crystal  system  functional  remark  result
the first transition state in the aqueous cleavage of the Si-O bond of Si(OH)3-OAl(OH)2(H2O) (a cluster model of a silicate of Al) by water (helped by H3PO4)  3 further explicit waters, etchant at 1 mol/L, associative path; at this point: Si-O forms  ωB97M-V/SMD//B3LYP-D4  -  Si–O(leaving group) Wiberg bond index 0.79; IAO partial charge of the central Si 1.90 e; net atomic charge of the leaving O from IAO population analysis -1.06 e; Wiberg bond index (WBI) for the incipient Si–O bond 0.21
amorphous InGaZnO4 of low density (4.75 g/cm³)  O atom (bonded to 1 In, 1 Ga and 2 Zn; 2.67 Å from the defect) at an O vacancy holding one H (charge +1; as H on metal; the missing O was bonded to 2 In, 1 Ga and 1 Zn; nearest metals Ga at 2.0 Å, In at 2.0 Å, In at 2.5 Å, Zn at 2.8 Å and Zn at 3.5 Å)  LAK on r2SCAN geometries  such values missed their lab check; a learned potential made the glass; the sign means little, as η is near 1  NQCC C_Q for ¹⁷O -2.15 MHz